PaB2 (P6/mmm), no spin | r2SCAN | shear modulus 203 GPa | Young's modulus E 455 GPa
TiTaNb2 (Fm-3m) | PBE | shear modulus 28 GPa | Young's modulus E 79 GPa
Zn$_{2}$InAlO$_{5}$ (P6$_{3}$mc) | r2SCAN | shear modulus 62 GPa | Young's modulus E 166 GPa
Cs$_{2}$AgCoI$_{6}$ (Fm-3m), spin-restricted | r2SCAN | shear modulus 10 GPa | Young's modulus E 27 GPa
ZnCrWO$_{7}$ (P2$_{1}$) | r2SCAN | shear modulus 15.5 GPa | Young's modulus E 38 GPa
CoRh (Pm-3m) | r2SCAN | shear modulus 95 GPa | Young's modulus E 249 GPa
B2Ir2Pr (Fddd, No. 70) | PBE | shear modulus 54 GPa | Young's modulus E 148 GPa
Cs3Al4Rh2F21 (C2221) | r²SCAN+rVV10 | shear modulus 30.5 GPa | Young's modulus E 75.9 GPa
FePa$_{2}$O$_{6}$ (P4$_{2}$/mnm) | r²SCAN+U | shear modulus 43 GPa | Young's modulus E 117 GPa
AgHg2AlS4 (I-4) | r²SCAN+rVV10 | shear modulus 16 GPa | Young's modulus E 44 GPa
LiHoSiO$_{4}$ (Pnma) | r²SCAN+rVV10 | shear modulus 51 GPa | Young's modulus E 129 GPa
Ca$_{2}$PbO$_{4}$ (Pbam) | r²SCAN+rVV10 | shear modulus 61 GPa | Young's modulus E 156 GPa
PbMgO$_{3}$ (R-3) | r2SCAN | shear modulus 66 GPa | Young's modulus E 171 GPa
UOs$_{2}$Si$_{2}$ (I4/mmm) | r2SCAN | shear modulus 101 GPa | Young's modulus E 258 GPa
Zn$_{2}$AlSi$_{2}$N$_{5}$ (C222$_{1}$) | PBE | shear modulus 118 GPa | Young's modulus E 295 GPa
UO3 (Cmmm) | r²SCAN+rVV10 | shear modulus 34 GPa | Young's modulus E 90 GPa